DFT (r2SCAN) run on the coincidence interface of Mo(001) with TiN(001), matched at 8:9 surface cells, rotated by 45°, TiN strained by -0.7% and -0.7% (remark: an idealized interface; a lower structure may exist) finished: lowest formation energy of an interfacial Mo vacancy (against bulk Mo) = 0.46 eV, lowest formation energy of an interfacial Mo interstitial (against bulk Mo) = 2.17 eV
transition-state theory on ωB97M-V//r²SCAN+rVV10 run on amorphous Ta2O5 surface bearing 4.7 OH groups per nm², reaction O-H* + MoO2(acac)2 → O-MoO(OH)(acac)2* (MoO2(acac)2 = bis(acetylacetonato)dioxomolybdenum), 1.27 nm² periodic slab, gas held at 10 Pa (remark: r2SCAN+rVV10 missed its lab check on sticking probabilities; one patch of a glass that a learned potential made; the slab has a lower form; with estimated vibrations) finished: log10 of the forward rate constant from the adsorbed state (s⁻¹) at 250 °C = 1.5
PBEsol ΔSCF on r²SCAN geometries run on β-Si3N4, silicon-site lead, charge -2, atom: N with 2 Si at 1.67 Å and 1 Pb at 2.23 Å, 2.0 Å from the defect (remark: such values missed their lab check) finished: nitrogen 1s core-electron binding energy minus its value at the same site in the defect-free lattice = -2.44 eV, N 1s BE shift referenced to the mean over N sites in the pristine host = -2.35 eV
r²SCAN-D4//ωB97X-D3(BJ) run on gaseous Ir(MeCp)(C2H4)2, name: bis(ethylene)(methylcyclopentadienyl)iridium (remark: not checked against measurements; the ion is at best metastable) finished: adiabatic electron affinity = -0.41 eV, anion VDE = 0.37 eV